First-principles data

- Ti₂NaKTe₄ (121) (space group P2/c): r2SCAN surface energy 0.2 J/m2
- Pb3YBiSe3 (space group Pm-3m), (110) surface: r2SCAN+rVV10 surface energy 0.4 J/m2